Calculated properties

When the reaction Si3H8* → SiH3SiHSiH3* + H* on Si-terminated PtSi(011) (axes b < a < c) precovered with 3.8 CH2CHCH2 per nm² (1.58 nm² cell) is calculated with rev-vdW-DF2, the Si-H distance in the transition state (breaking bond) is 1.73 Å, the magnitude of the transition state's imaginary frequency (rigid slab) is 258 cm-1, the net Bader charge on the adsorbate in the transition state is 0.06 e and the zero-point correction to the forward barrier is -0.03 eV.

When SiHCl3* → SiHCl2* + Cl* on Mo3Si(110), Si-terminated, 3.7 N(CH3)2 nm⁻² precoverage (simulation cell of 1.35 nm² in the surface plane) is calculated with r2SCAN+rVV10//rev-vdW-DF2 (remark: the same calculation in rev-vdW-DF2 missed its lab check on clean surfaces' barriers; the barrier may be too high, as the path starts above the reactants' lowest state; the search may have missed a lower arrangement of the layer; a lower path may have been missed; DFT didn't follow the whole path), the activation barrier from the adsorbed reactant is 1.10 eV and the energy of the transition state relative to the gas-phase reactant is 0.72 eV.